1. MgCd4O5 in #82, (100) surface, 7.8 Å thick layer: r2SCAN meta-GGA electron affinity 5.21 eV
2. NbS in #156, Zr_Nb, 1 in every 18 substituted: DFT (PBEsol) density of electronic states g(E) within roughly 0.4 eV on either side of the Fermi level 0.573 states/eV per atom
3. MoMnGaC in #164: PET-OMat-S (machine-learned potential) formation energy per atom -0.16 eV atom⁻¹
4. KAlTi2O6 in #15, (100) surface, 8.4 Å thick layer: HSE06 hybrid DFT calculated E_g 2.41 eV